## orthorhombic PdSe2 (Pbca), neutral Se-on-Pd antisite, 24-atom cell, Se-rich
optB88-vdW results
remark: doubtful: it includes the strain energy of another functional's geometry
formation energy: 1.17 eV

## fluorite-type SrCl$_{2}$(1 1 0) surface (Fm$\bar{3}$m, cubic), slab thickness = 12.2 Å
PBEsol results
electron affinity: 1.51 eV